DFT results

crystal	space group	theory	states at the Fermi level per eV per atom of its element (Sc 3d)	states at the Fermi level per eV per atom of its element (Ta 5d)	states at the Fermi level per eV per atom of its element (Nb 4d)	states at the Fermi level per eV per atom of its element (C 2p)
C4NbSc2Ta	P2/m, no. 10	r2SCAN	0.083	0.10	0.12	0.15